DFT results

* magnesium cadmium telluride (MgCd2Te3) in No. 9: AMSET without the carriers' screening of phonons (r2SCAN's bands fitted to HSE06's, with spin-orbit coupling) mobility of holes at 900 K by AMSET 10 cm²/(V s), peak power factor with holes at 900 K by AMSET 11.2 μW/(cm K²), Seebeck coefficient with 10¹⁹ holes per cm³ at 900 K by AMSET 451 μV/K, peak figure of merit with holes at 900 K for an assumed lattice 0.70, mobility of holes at 900 K by AMSET along the second-best axis 10 cm²/(V s), rate at which polar phonons scatter holes in the pure crystal at 900 K 222.9 per ps
* intermetallic La2InGa2 in No. 65: r2SCAN with the coupling to phonons Sommerfeld coefficient γ in r2SCAN, with any correction for spin-orbit coupling 9.67 mJ/(mol K²)
* lanthanum zinc oxide (La4Zn2O) in No. 139: r²SCAN resistivity at 300 K 52.7 μΩ cm
* cesium neodymium selenide (CsNd3Se4) in No. 194: r2SCAN+rVV10 (remark: 4f moments left out) net magnetic moment 0.00 μB per atom
* intermetallic Lu2CoGa8 in No. 123: r²SCAN root-mean-square Fermi velocity 7.40 10⁵ m/s, plasma frequency along a 5.84 eV, plasma frequency along b 5.84 eV, plasma frequency along c 3.54 eV
* Rb2Li2SiO4 in No. 2: r2SCAN, at 300 K with vibrations volume at 300 K with vibrations by r2SCAN 14.57 Å³ per atom
* intermetallic LaPt5 in No. 191: the Boltzmann equation for a metal (r2SCAN, scaled by Ziman's formula, with PBEsol's spin-orbit correction) phonon-limited resistivity at 77 K by Ziman's formula in r2SCAN, with any correction for spin-orbit coupling 6.77 μΩ cm
* Pr3SbTe2 in No. 71, wavelength: 633, thickness: 10: PBEsol, for the best-conducting or the mean polarisation (remark: above a zero of ε1 at 1.42 eV that is too damped to count) energy of the lowest plasmon for the best-conducting or the mean polarisation 14.49 eV